| compound | symmetry | system | method | surface energy [J/m²] |
|---|---|---|---|---|
| Nb$_{2}$Ru (11$\bar{2}$0) | No. 164 | film thickness 4.5 Å | r2SCAN | 2.4 |
| RhPdZnGa (110) | No. 99 | film thickness 8.6 Å | r2SCAN | 1.4 |